r2SCAN+rVV10 gives the band of the bend of SiH bonded to three Si (2 modes per cell) at the reacting site after the step SiH4(g) → SiH3* + H* (at two bonded surface atoms (bare Si and bare Si)) on Si(110) surface with all other sites capped by H (in-plane cell area of 1.3 nm²) (remark: not checked against measurements; this method's intensities are noisy on Si and Ge, and weak ones by twofold or more; the product may have lower forms) an infrared intensity (per cell, field normal to the surface) of 1.3 km/mol.